- bare W(110) versus methylated amorphous SiO2 (a model of SiOCH), with 2.8 Si-CH3 and 1.4 OH per nm², initial uptake of bis(ethylcyclopentadienyl)ruthenium after the inhibitor butanal (100 Pa; a layer with a one-molecule gap in each cell wherever it stays), precursor at 10 Pa: transition-state theory on r2SCAN+rVV10 (no better than guessing on published processes) (remark: this method missed its lab check on sticking probabilities; first steps on ideal surfaces, not a film's selectivity; one patch of a glass that a learned potential made; the limits are for a further step that takes 1 s or no time; the slab may have a lower form; this approach missed its lab check on selectivity; uptake on SiOCH may be too high; uptake on W(110) may be too high) lower limit of log_10[R_uptake(W(110))/R_uptake(SiOCH)] at 150 °C 18.8, upper limit of log10 of the uptake rate on W(110) over that on SiOCH at 150 °C 22.8